DFT results

r2SCAN on r2SCAN+rVV10 geometries predicts that a Ta atom (bonded to 5 F, and to 2 O of the surface) of intact adsorbed TaF5 on hydroxylated monoclinic HfO2(-111), with 2.3 terminal OH and 2.3 bridging OH per nm² (coverage 0.76 per nm²) (remark: partly dissociated, with a bond stretched by over 18%; a bond of the surface opens) has a Bader charge on Ta in the ground state of 3.09 e, a final-state partial charge on Ta from Bader analysis, including the charge of the core hole of 3.01 e and a change in adsorbate Bader electron population from the ground state to the core-hole state (overestimates electron transfer) of 0.55.
r2SCAN predicts that Ta migration by the interstitial mechanism in Nb2N (space group P-31m) has a Bader atomic charge of tantalum in the transition-state configuration of 0.26 e, a m_Ta at the TS of 0 μB, a saddle-point relaxation volume of 21.5 Å3, a nearest tantalum-nitrogen distance at the transition state of 2.09 Å and a nearest tantalum-niobium distance at the transition state of 2.34 Å.
r2SCAN on r2SCAN+rVV10 geometries gives a surface Ta atom (bonded to H and 10 Ta; level with the adsorbate-free surface's top heavy atom; one of 2 alike) beside reacted iPrOH (split into C3H7O (on Ta) and H (on Ta)) on clean Ta(110) (coverage 0.81 × 10¹⁴ cm⁻²) (remark: other products may be lower) a Bader charge on Ta in the ground state of 0.07 e, a final-state partial charge on Ta from Bader analysis, including the charge of the core hole of -0.62 e and a spread of initial-state Ta 4f7/2 binding-energy shifts over like sites (maximum minus minimum) of 0.05 eV.
r2SCAN gives substitutional Ta on the W site adjacent to substitutional Cl on the Se site in 2H-tungsten(IV) selenide (2H polytype, at the measured lattice, charge 0, atom: Ta with 1 Cl at 2.50 Å and 5 Se at 2.54 to 2.56 Å, part of the defect) a ground-state Bader charge of Ta of 1.53 e.
r2SCAN+rVV10 predicts that a lone tantalum (Ta) atom on free-standing monolayer h-BN with an isolated B vacancy, lattice stretched 2% in both in-plane directions (at the relaxed adatom position) has a net Bader charge of Ta of 1.59 e, a Hirshfeld atomic spin moment, Ta of 1.70 μB, a M_tot of 2 μB and a nearest-neighbour Ta–N distance of 1.93 Å.
r2SCAN predicts that a Ta atom (bonded to 4 O at 1.85 to 2.01 Å and 1 N at 2.21 Å; 3.5 Å from the defect's centre; 3.5 Å into the amorphous Ta2O5 from the electrode's outer plane) at C on O's site (in the electrode's outer plane) in a stack of TiN(001)/amorphous Ta2O5/TiN(001) with an excess of 5.2 O atoms nm⁻² (remark: one small model of the interface; includes a wider rearrangement of the stack; atoms move off their sites) has a Bader charge on Ta in the ground state of 2.97 e.
r2SCAN predicts that an extra Ta atom in amorphous Hf41Si11N48 (relaxed from the largest voids, mean over sites) (remark: a learned potential made the glass) has an electrons lost by Ta at the lowest-barrier hop's transition state (Bader analysis) of 1.22 e, a volume of the Bader basin of Ta at the easiest hop's saddle of 16.9 Å3, a magnetic moment of Ta at the easiest hop's saddle of 0 μB and a nearest-neighbour distance of Ta at the saddle point of the lowest-barrier hop of 2.09 Å.
r2SCAN (VASP) predicts that Ta_Al at the (111) CTB in scandium trialuminide (space group Pm-3m) (twinned by reflection) has a Bader charge on Ta at the site closest to the fault plane of -0.8 e, a minimum Ta–Al separation for the site nearest the fault plane of 2.790 Å, a Ta off-site displacement (site nearest the fault plane) of 0.20 Å, a net atomic charge of Ta from Bader analysis, far from the fault of -0.7 e, a shortest Ta–Al bond length far from the fault of 2.818 Å and an off-center displacement of Ta far from the fault of 0.01 Å.
r2SCAN gives an extra Ta atom in organosilicate glass (SiCOH) with CH2 as a quarter of its bridges (charge +2, mean over cells' lowest sites) (remark: the glass is a bond-switching model) a net Bader charge of Ta of 2.20 e and a M_tot of 1 μB.
r2SCAN on r2SCAN+rVV10 geometries predicts that a Ta atom (in F5Ta; bonded to 5 F, and to Cl of the surface) of reacted TaF5 (turned into ClF5Ta (with Cl from the slab, on Si)) on silicon (100) surface in the 2×1 reconstruction with one chlorine atom bonded to each dimer atom (coverage 0.85 × 10¹⁴ cm⁻²) (remark: other products may be lower) has a Bader charge on Ta in the ground state of 3.03 e.